First-principles data

HMe-amd adsorbed on Al/Ru-terminated RuAl(110), HMe-amd: N,N'-dimethylacetamidine by rev-vdW-DF2 → ΔZPE of adsorption 0.06 eV, net charge of the adsorbed species by Bader analysis -0.59 e, ΔΦ<sub>ads</sub> at an area of 1.01 nm² per adsorbate -1.22 eV, highest adsorbate normal-mode frequency (harmonic approximation) 3337 1/cm